With rev-vdW-DF2 + harmonic transition-state theory, we obtain for F diffusion into the Si-terminated PtSi(011) surface (b<a<c axes, the most weakly bound of 4 adsorbed F atoms per cell (5.1 atoms/nm²), the others staying on the surface, from the minimum-energy site in the 0–2.37 Å depth range to the minimum-energy site in the 2.37–4.73 Å depth range) (remark: not checked against measurements) a base-10 logarithm of the rate constant in s⁻¹ at 200 °C of -7.0, a base-10 logarithm of the rate constant in s⁻¹ at 300 °C of -3.6 and a base-10 logarithm of the rate constant in s⁻¹ at 400 °C of -1.2.
Calculations on the reaction In-O + NH3 → In-NH2 + H-O of one molecule with one In-O bond in a-InGaZnO₄ (for a single typical 2.19 Å bond, target In 6-fold coordinated by O, leaving O 4-fold by In at 108°, 112° and 139° to the bond) with transition-state theory on r²SCAN+rVV10 (remark: not checked against measurements; a learned potential made the glass; the search is unsure in glasses with a metal; the attacked bond doesn't fully break; no tunnelling or back reaction) yield a log10 of the rate constant in s⁻¹ from the pre-reaction complex at 400 °C of 5.4, a log₁₀ k_eff (effective rate per bond in s⁻¹, equilibrium with 1 bar gas, 400 °C) of -12.4, a log10 of the rate constant in s⁻¹ from the pre-reaction complex at 900 °C of 8.7 and a log₁₀ k_eff (effective rate per bond in s⁻¹, equilibrium with 1 bar gas, 900 °C) of -5.1.
Calculations on the reaction Ge-S + H2 → Ge-H + H-S of one molecule with one Ge-S bond in a-GeS₂ (for one representative 2.26 Å Ge–S bond, attacked Ge coordinated by 4 S, leaving S by 2 Ge, Ge–S–Ge angle 83°) with transition-state theory on r²SCAN+rVV10 (remark: not checked against measurements; a learned potential made the glass; may be several orders of magnitude too high; no tunnelling or back reaction) yield a log10 of the rate constant in s⁻¹ from the pre-reaction complex at 25 °C of -24.3 and a log₁₀ k_eff (effective rate per bond in s⁻¹, equilibrium with 1 bar gas, 25 °C) of -27.7.
Calculations on O penetration into γ-TiAl through its Al-terminated (110) surface (indices of the four-atom cell, the most weakly bound atom of an adsorbed layer of 10.2 O atoms/nm² (7 per cell), with the others left on the surface, from its most stable site up to 2.15 Å deep to that 2.15 to 5 Å deep) with r²SCAN+rVV10 + harmonic transition-state theory on rescaled rev-vdW-DF2 geometries and vibrations (remark: not checked against measurements; the slab may have a lower magnetic state; metastable, as a structure with another adatom moved lies lower) yield a base-10 logarithm of the rate constant in s⁻¹ at 200 °C of -2.1, a base-10 logarithm of the rate constant in s⁻¹ at 300 °C of 0.5 and a base-10 logarithm of the rate constant in s⁻¹ at 400 °C of 2.3.
Calculations on the reaction Zr-O + NH3 → Zr-NH2 + H-O of one molecule with one Zr-O bond in a-Zr₂Al₂O₇ (for one 2.02 Å Zr–O linkage taken as typical, its attacked Zr having 7 bonds to O and its outgoing O having 1 to Al and 2 to Zr, at 106° and 121° to the linkage) with transition-state theory on r²SCAN+rVV10 (remark: not checked against measurements; a learned potential made the glass; other bonds change too; the search is unsure in glasses with a metal; includes the molecule's move from another atom, where it may react more easily; the attacked bond doesn't fully break; no tunnelling or back reaction) yield a log10 of the rate constant in s⁻¹ from the pre-reaction complex at 400 °C of 10.9 and a log10 of the rate constant in s⁻¹ from the pre-reaction complex at 900 °C of 11.9.
With RPBE + harmonic transition-state theory on rescaled rev-vdW-DF2 geometries and vibrations, we obtain for inward hopping of Cl at the Ti (0001) facet (Cl coverage 1.9 × 10¹⁴ cm⁻², on-surface → subsurface (to 2.15 Å depth), lowest-energy site for each) (remark: not checked against measurements; magnetic, but relaxed without spin) a base-10 logarithm of the rate constant in s⁻¹ at 200 °C of -25.4, a base-10 logarithm of the rate constant in s⁻¹ at 300 °C of -18.9 and a base-10 logarithm of the rate constant in s⁻¹ at 400 °C of -14.3.
Calculations on the reaction Al-O + NH3 → Al-NH2 + H-O of one molecule with one Al-O bond in a-Al₃O₃N (one 1.98 Å Al-O bond singled out for a low TS, attacked Al center bearing 4 O and 1 N, outgoing O attached to 3 Al with its other bonds 89° and 138° from the one that breaks) with transition-state theory on r²SCAN+rVV10 (remark: not checked against measurements; a learned potential made the glass; other bonds change too; may be several orders of magnitude too high; the search is unsure in glasses with a metal; includes the molecule's move from another atom, where it may react more easily; rough, as the saddle's unstable mode wasn't resolved; the attacked bond doesn't fully break; a higher saddle may lie on the way; no tunnelling or back reaction) yield a log10 of the rate constant in s⁻¹ from the pre-reaction complex at 25 °C of 4.1.
With BEEF-vdW + harmonic transition-state theory on rescaled rev-vdW-DF2 geometries and vibrations, we obtain for F out-diffusion at the Ni/Si-terminated NiSi(111) surface (axes b < a < c, weakest-bound atom of a 10.4 F atoms/nm² adlayer (8 per cell), rest left on the surface, from its most stable site within 2.15 Å below the surface to its most stable surface site) (remark: not checked against measurements; metastable, as a structure with another adatom moved lies lower; the saddle leads to a state with another adatom moved) a base-10 logarithm of the rate constant in s⁻¹ at 200 °C of 10.9, a base-10 logarithm of the rate constant in s⁻¹ at 300 °C of 11.2 and a base-10 logarithm of the rate constant in s⁻¹ at 400 °C of 11.5.
Calculations on outward O migration at the mixed Si/Ti termination of C54-TiSi₂(131) (axes a < b < c, the most weakly bound atom of an adsorbed layer of 9.5 O atoms/nm² (7 per cell), with the others left on the surface, from its most stable site up to 2.15 Å deep to that on the surface) with RPBE + harmonic transition-state theory on rescaled rev-vdW-DF2 geometries and vibrations (remark: not checked against measurements) yield a base-10 logarithm of the rate constant in s⁻¹ at 200 °C of 6.0, a base-10 logarithm of the rate constant in s⁻¹ at 300 °C of 7.2 and a base-10 logarithm of the rate constant in s⁻¹ at 400 °C of 8.1.
Calculations on inward hopping of B at the Rh (100) facet (B coverage 1.7 × 10¹⁴ cm⁻², on-surface → subsurface (to 2.15 Å depth), lowest-energy site for each) with rev-vdW-DF2 + harmonic transition-state theory (remark: not checked against measurements) yield a base-10 logarithm of the rate constant in s⁻¹ at 200 °C of -0.7, a base-10 logarithm of the rate constant in s⁻¹ at 300 °C of 1.7 and a base-10 logarithm of the rate constant in s⁻¹ at 400 °C of 3.4.
With transition-state theory on r²SCAN+rVV10, we obtain for the reaction La-O + CH3OH → La-OCH3 + H-O of one molecule with one La-O bond in a-LaAlO₃ (for one 2.33 Å La–O linkage taken as typical, its attacked La having 7 bonds to O and its outgoing O having 1 to Al and 2 to La, at 98° and 131° to the linkage) (remark: not checked against measurements; a learned potential made the glass; other bonds change too; may be several orders of magnitude too high; the search is unsure in glasses with a metal; the attacked bond doesn't fully break; a higher saddle may lie on the way; no tunnelling or back reaction) a log10 of the rate constant in s⁻¹ from the pre-reaction complex at 25 °C of -2.1.
With RPBE + harmonic transition-state theory on rescaled rev-vdW-DF2 geometries and vibrations, we obtain for inward hopping of N at the W (100) facet (1.2 N/nm², most stable site at depth ≤ 2.15 Å → most stable site at 2.15–4.3 Å depth) (remark: the same calculation in rev-vdW-DF2 missed its lab check) a base-10 logarithm of the rate constant in s⁻¹ at 200 °C of -1.0, a base-10 logarithm of the rate constant in s⁻¹ at 300 °C of 1.5 and a base-10 logarithm of the rate constant in s⁻¹ at 400 °C of 3.2.